HSE06 with spin-orbit coupling where it matters, at 300 K predicts that Zr6TeS17 (Pm) (carriers: holes) has a density-of-states mass of the holes in HSE06 of 1.34 mₑ.

r²SCAN predicts that AgZnIn4 (I422) has a volume of 22.1 Å³ per atom.

the Bethe-Salpeter equation (on r²SCAN's bands) gives SrZnO2 (strontium zinc oxide) (No. 62) a binding energy of the lowest singlet exciton by the Bethe-Salpeter equation of 0.334 eV, a best-polarised oscillator strength of the first bright exciton of 1.3 per nm³, a total oscillator strength of the first bright exciton of 0.44 per nm³, a separation of the lowest singlet from the first that isn't dark of 14 meV and a height of the first bright exciton above the lowest singlet of 14 meV.

strained cells' levels (r²SCAN, without spin-orbit coupling) gives Au3Cu3Se8Ta2 (No. 160) (temperature: 600, bands: hse06, carriers: holes, doping: 19) a holes' deformation potential of 1.1 eV.

r²SCAN predicts that Hf2Mo3Si (P63/mmc) has a net magnetic moment of 0.00 μB per atom.

r²SCAN+rVV10 predicts that CdCs2GeSe4 (No. 15) has a bulk modulus of 24 GPa.

derived from the Bethe-Salpeter equation (on r²SCAN's bands) and from G0W0 with the Bethe-Salpeter equation (from r²SCAN) gives F2O6S2Se4 (No. 12) a ratio of the singlet-triplet splitting to the singlet's energy of 42 %.

HSE06 gives As4Ga3In (No. 215) a calculated band gap of 1.00 eV. When In0.25Ga0.75As (alloy, F-43m) is measured, the band gap is 1.18 eV (film, strained on GaAs, optical measurement).

r²SCAN predicts that InO2Sn (No. 139) has a net magnetic moment of 0.00 μB per atom.

r²SCAN gives CoIrSb6 (No. 49) a bulk modulus of 99 GPa.

HSE06 predicts that BeVF4 (Cmcm) has a calculated least direct gap of 4.68 eV.

r²SCAN+rVV10 gives Zn(NO3)2 (zinc nitrate) (No. 148) a formation energy of -0.63 eV per atom. As measured, Zn(NO3)2 (Pa-3) has a formation enthalpy of -483.7 kJ/mol (298 K).